Simulation summary

| Compound | Space group | System | Functional | Remark | Result |
|---|---|---|---|---|---|
| ScU3Cu8Si8 | I4mm, #107 | (001) in-plane biaxial strain of +4.5% | r2SCAN | - | net spin moment 0.37 μB per atom |
| MoCr3Al2C2 | P3m1, #156 | - | r2SCAN | - | ρ_calc 5.952 g/cm3; mean NN distance 2.150 Å; a-axis lattice constant 2.874 Å; lattice parameter c 12.87 Å; mean bond length between the Mo site and its 3 nearest neighbours 2.106 Å |
| Ba2Ni2Pd2Sb3 | I-4m2, #119 | fixed Ba2Pt2Pd2Sb3 cell | HSE06 | - | density of states N(E) averaged over approximately EF ± 0.2 eV 0.422 states/eV per atom |
| ZrNbSe3Te | Pm | -1.5% biaxial strain in the (001) plane | r²SCAN+rVV10 | - | volume per atom 24.3 Å3/atom |
| ordered Mg0.25Zn0.75Se | C2/m, #12 | - | PET-MAD-S 1.6 (machine-learned potential) | - | volume per atom 19.5 Å3/atom |
| CsLaS2 | P63/mmc, #194 | - | PBEsol | - | ρ_calc 4.441 g/cm3; mean NN distance 3.039 Å; a-axis lattice constant 4.281 Å; mean bond length between the La site and its 6 nearest neighbours 2.889 Å |
| Ba3In2O6 | I4/mmm, #139 | (001) in-plane biaxial strain of -1.6% | r2SCAN | doubtful | reflectance at 589 nm 15.18 % |
| In2HfSiO7 | Cm | +1.6% uniaxial strain along [001] | GW (G₀W₀@HSE06) | - | theoretical lowest direct bandgap 5.223 eV |
| Hf3VCo4 | P4/mmm, #123 | (001) in-plane biaxial strain of +2% | PBEsol | - | a-axis lattice constant 3.131 Å; lattice parameter c 11.86 Å; ρ_calc 11.75 g/cm3; mean NN distance 2.647 Å; smallest first-neighbour distance of vanadium 2.564 Å; distance from V to its farthest first-shell neighbor 2.564 Å |
| Hf3Al | Pm-3n, #223 | - | r²SCAN+D3(BJ)-ATM | - | density of states N(E) averaged over approximately EF ± 0.2 eV 0.904 states/eV per atom |
| PtAg | R-3m, #166 | pressure: 5 GPa | OFR2 | - | density of states N(E) averaged over approximately EF ± 0.2 eV 0.664 states/eV per atom; mean magnitude of the group velocity on the Fermi surface 5.433 10⁵ m/s |
| C6H6In2Cl2Se4 | P-1 | at 1 GPa | rVV10 | - | theoretical lowest direct bandgap 2.683 eV |